[hybrid DFT (HSE06)] Al3Sc2Zn(10-10) surface [P6_3/mmc], film 4.6 angstroms in thickness: calculated bandgap = 0.00 eV
[hybrid DFT (HSE06)] STe2Zn3 [Imm2]: calculated bandgap = 1.98 eV
[DFT (r2SCAN)] Ga3V(100) surface [I4/mmm], film 7.4 angstroms in thickness: calculated bandgap = 0.00 eV
[DFT (r2SCAN)] Cu3La2O6Y(110) surface [C2/m], film 3.6 angstroms in thickness: calculated bandgap = 2.14 eV
[optB88-vdW] NiO2Rb3, (100) slab, approximately 9 Å thick: calculated bandgap = 0.00 eV
[DFT (r2SCAN)] PtRhW(100) surface [I4mm], film 11.0 angstroms in thickness: calculated bandgap = 0.00 eV
[hybrid DFT (HSE06)] ordered Cu2MgSi0.5Ge0.5Se4 [Amm2]: calculated bandgap = 1.55 eV
[DFT-PBEsol] InMg3Zn(110) surface [C2/m], film 8.1 angstroms in thickness: calculated bandgap = 0.00 eV
[r²SCAN+SOC] SrTiSn3 [P63/mmc], (11-20) surface, 6.9 Å film: calculated bandgap = 0.00 eV
[hybrid DFT (HSE06)] Au3Cu2 [Fmmm]: calculated bandgap = 0.00 eV
[hybrid DFT (HSE06)] GeNiTa(100) surface [Pnma], film 12.4 angstroms in thickness: calculated bandgap = 0.00 eV
[DFT (LDA)] ordered Hf0.8Ti0.2Zn(101) surface [P4/mmm], film 12.6 angstroms in thickness: calculated bandgap = 0.00 eV